With r²SCAN+rVV10, we obtain for orthorhombic MgAl2Te4 (magnesium aluminum telluride) in Pmm2, No. 25 a formation energy per atom of -0.63 eV per atom.

With Boltzmann equation in the hybrid HSE06, we obtain for Tl2Pb2Cu2GeSiO8 in P21 (temperature: 300) (remark: relaxed again to a volume 9% larger than its try's) an average lattice thermal conductivity at 300 K from the Boltzmann transport equation (HSE06) of 0.44 W/m·K, a κL along the lowest-κ direction at 300 K (HSE06, BTE) of 0.25 W/m·K, a HSE06 Boltzmann-transport lattice thermal conductivity anisotropy (highest/lowest direction) at 300 K of 2.58, a mean phonon Γ/ω (HSE06, 300 K) of 6.1 % and an off-diagonal share of the phonon thermal conductivity at 300 K calculated with HSE06 of 49 %.